Crystal & Space group & Theory & Atomic volume [Å3/atom] \\
\hline
La2HfO2 & I4/mmm, No. 139 & r2SCAN+SOC & 25.6 \\